First-principles data

- Si dangling bond (backed by three Si) with added NH2 near the interface of HfO2 on Si(001), 0.6 Å inside the Si from interface 1, where its top (001) surface meets HfO2: HSE06 (remark: one site in one model; a nearby site is lower; a lower state of another sort isn't counted; the site was built around H, so may be tight; a lower structure may be missing; the passivant also bonds to other atoms; not checked against measurements) binding energy (positive if bound) relative to a free NH2 radical (Fermi level at the VBM of Si) 3.13 eV